Simulation summary

compound & symmetry & system & method & displacement of Cr from the lattice site [Å] \\
\hline
4H-SiC & P63mc & chromium-for-silicon substitution (Cr_Si), 4H polytype, hexagonal (h) Si site, neutral, 2 unpaired electrons & r2SCAN & 0.01 \\